DFT results

With HSE06, we obtain for a pair made of Hf-site Sn and Hf-site Y in monoclinic HfO2 (space group P21/c) (lowest formation energy configuration for each q) (remark: the supercell may bias an open shell's anisotropy; not checked against measurements) a change in formation energy at a hydrostatic volume change of -1.5% (charge +1, Fermi level at the valence band top) of 185 meV, a change in formation energy at a hydrostatic volume change of +1.5% (charge +1, Fermi level at the valence band top) of -205 meV, a change in formation energy at -2% biaxial strain in the (001) plane (charge +1, Fermi level at the valence band top) of 102 meV, a change in formation energy at +2% biaxial strain in the (001) plane (charge +1, Fermi level at the valence band top) of -242 meV, a change in formation energy at -1% strain under uniaxial stress along [100] (charge +1, Fermi level at the valence band top) of 20 meV and a change in formation energy at +1% strain under uniaxial stress along [100] (charge +1, Fermi level at the valence band top) of -31 meV.
Calculations on the reaction AlHMe2 → AlMe2* + H* (dissociative adsorption) on bare W(110) surface (lateral cell area of 1.13 nm²) with r2SCAN+rVV10 yield a Al-H distance at the transition state (a bond that the reaction breaks) of 2.06 Å and a lower bound on the transition state's imaginary frequency of 453 cm-1.
Calculations on N_O near the a-Al2O3/a-InGa3Zn2O8 interface (6.3 Å into the amorphous InGa3Zn2O8 from interface 1, at a site bonded to 1 Ga + 2 In + 1 Zn, Fermi level at the VBM of amorphous InGa3Zn2O8, against N2 molecules and O2 molecules) with HSE06 (remark: one site in one model; not converged with the cell's size; not checked against measurements) yield a formation energy (charge +1) of 2.46 eV.
With r2SCAN-D4//ωB97X-D3(BJ), we obtain for the gas-phase protolysis WOFI3 + HI → WOI4 + HF (remark: the same calculation in ωB97M-V missed its lab check on activation energies) an activation enthalpy at 298 K (from separated reactants, singlet path) of 46.1 kJ/mol.
With DD-PBE0 on HSE06 geometries, we obtain for a pair made of Si-site Mg and Si-site P in 4H-SiC (space group P63mc) (4H polytype, charge +1, spin 1, on the quasi-cubic site of Si and the quasi-cubic site of Si, about C1 symmetry, nucleus: C with 3 Si at 1.83 to 1.84 Å and 1 Mg at 2.10 Å, 3.42 Å from the atom with the most spin) an isotropic ¹³C hyperfine coupling a of 11.5 MHz, an axial ¹³C hyperfine coupling b (A∥ = a + 2b) of 9.73 MHz and a net spin on the atom (in its Voronoi cell) of 0.206 electrons.
With ωB97X-D3(BJ), we obtain for the protonolysis reaction Al(C2H5)3(g) + CH3CH2OH(g) → Al(CH3CH2O)(C2H5)2(g) + C2H6(g) a Al-C distance (reacting bond in the first reactant) of 1.96 Å, a Al-C Mayer bond order (reacting bond in the first reactant) of 1.03, a Hirshfeld charge on the Al in the first reactant of 0.57 e, a H-O distance (reacting bond in the second reactant) of 0.96 Å and a H-O Mayer bond order (reacting bond in the second reactant) of 0.98.
Calculations on an O atom (bonded to 1 In and 2 Ga; 2.95 Å from the defect) at an O vacancy holding two H (charge +2; as one H on metal and a hydroxyl; the missing O was bonded to 3 Ga; nearest metals Ga at 1.9 Å, Ga at 2.0 Å, Ga at 2.4 Å, In at 3.3 Å and Ga at 3.3 Å) in indium gallium oxide (amorphous, 1 In per 1 Ga) with r²SCAN (remark: such values missed their lab check; a learned potential made the glass) yield a quadrupole coupling C_Q of ¹⁷O of 5.66 MHz and a field-gradient asymmetry η of 0.30.
With ωB97M-V/SMD//B3LYP-D4, we obtain for the first intermediate in the aqueous oxidation of the Ge-Si bond of Ge(SiH3)2(OH)-SiH3 (a cluster model of SiGe) by H2O2 with HF (3 further explicit waters, etchant at 1 mol/L, its parts already together, multistep oxidation; at this point: with the bond whole) a Ge-Si Wiberg bond order (bond to the leaving group) of 0.91, an intrinsic atomic orbital charge on the central Ge of 0.22 e and an intrinsic atomic orbital charge on the leaving Si of 0.61 e.
With PBEsol ΔSCF on HSE06 geometries, we obtain for an O atom (bonded to 2 Si at 1.62 to 1.64 Å with an angle of 128°; 4.0 Å from the defect's centre; 1.4 Å into the amorphous SiO2 from the interface at the N face (000-1) of GaN) at an O vacancy (charge +2; 1.3 Å into the amorphous SiO2 from the interface at the N face (000-1) of GaN) in a stack of SiO2/GaN stack with interfaces on the polar GaN faces (remark: atoms' shifts narrowly missed their lab check; one small model of the interface; includes a wider rearrangement of the stack) a core-level O 1s binding-energy shift (relative to the same atom without the defect) of 1.19 eV, an initial-state part of the O 1s shift (relative to the same atom without the defect) of 1.41 eV and a final-state (screening) part of the O 1s shift (relative to the same atom without the defect) of -0.22 eV.
With DD-r2SCAN, we obtain for P-site Ge in zinc blende GaP (space group F-43m) (total spin moment of 1 μB in the 0 charge state and 0 μB in the -1 charge state) (remark: from an extrapolated curve; such barriers missed their lab check, and real ones can be far lower) a classical capture barrier from the configuration-coordinate curves (electron capture at charge 0) of 2.48 eV, a classical capture barrier from the configuration-coordinate curves (hole capture at charge -1) of 0.09 eV and a Marcus capture barrier (hole capture at charge -1) of 0.05 eV.
With rev-vdW-DF2//r2SCAN+rVV10, we obtain for initially bare Ru(10-10), after adsorbing 13.1 N per nm² (0.92 nm² cell) (remark: a rebuilt layer, which a real surface needn't reach; r2SCAN+rVV10 missed its lab check on level shifts; r2SCAN+rVV10's magnetism here may be an artefact) a work function of 5.14 eV and a change in work function from the unmodified surface of 0.12 eV.
With PBEsol on HSE06 geometries, we obtain for a pair made of In-site Ge and In-site Mg in bixbyite In2O3 (space group Ia-3) (charge +1, spin 1/2, on the In site with 6 O at a mean 2.18 Å and the In site with 6 O at a mean 2.19 Å, about C1 symmetry, nucleus: In with 6 O at 2.14 to 2.27 Å, 4.59 Å from the atom with the most spin) (remark: a lower, rearranged state exists; the isotropic part lacks core polarization) an isotropic ¹¹⁵In hyperfine coupling a of -75.3 MHz and an axial ¹¹⁵In hyperfine coupling b (A∥ = a + 2b) of 5.67 MHz.
With HSE06, we obtain for a pair made of Ga-site Al and a native N interstitial in wurtzite GaN (space group P63mc) (lowest formation energy configuration for each q) (remark: not checked against measurements) a transition level above the valence band top at a hydrostatic volume change of -1.5% (+1/0) of 1.883 eV, a transition level above the valence band top at a hydrostatic volume change of +1.5% (+1/0) of 1.956 eV, a transition level above the valence band top at -2% biaxial strain in the (001) plane (+1/0) of 1.792 eV, a transition level above the valence band top at -1% strain under uniaxial stress along [100] in the most favourable orientation (+1/0) of 1.845 eV and a transition level above the valence band top at +1% strain under uniaxial stress along [100] in the most favourable orientation (+1/0) of 1.885 eV.
With harmonic transition-state theory on rev-vdW-DF2, we obtain for the reaction Ir(hfac)(CO)2* → Ir(hfac)(CO)* + CO* on Ir(100) (hfac: hexafluoroacetylacetonate) (remark: this method missed its lab check on barriers; the barrier may be too low, as DFT didn't follow the whole path; it probably has a faster way to split) a log10 of the forward rate constant in s⁻¹ (200 °C) of 11.3, a log10 of the forward rate constant in s⁻¹ (300 °C) of 11.5, a log10 of the forward rate constant in s⁻¹ (400 °C) of 11.7 and a log10 of the reaction probability per collision from the gas (300 °C) of 0.0.
With ωB97M-V//r2SCAN+rVV10, we obtain for the reaction Zr* + 4 F* + 3 NH3(g) → Zr vacancy + ZrF(NH2)3(g) + 3 HF(g) at a top Zr atom (originally bonded to 6 F; already out on the surface, 6.4 Å from its lattice site) on fluorinated monoclinic ZrO2(-111), with 18.0 F per nm² (in a rebuilt form of the surface, 1.33 nm² cell) (remark: r2SCAN+rVV10 missed its lab check on which materials etch; the surface has many rebuilt forms, and lower ones may exist; the surface is metastable, as it has a lower form) an overall reaction energy per atom removed of 6.28 eV.
Calculations on an O atom (bonded to 3 Ga; 3.33 Å from the defect) at interstitial H (charge +1; as a hydroxyl; nearest metals Zn at 2.3 Å, Ga at 2.4 Å, Zn at 2.8 Å, Ga at 3.0 Å and Ga at 3.1 Å) in gallium zinc oxide (amorphous, 2 Ga per 1 Zn) with r²SCAN (remark: such values missed their lab check; a learned potential made the glass) yield a quadrupole coupling C_Q of ¹⁷O of 5.67 MHz and a field-gradient asymmetry η of 0.49.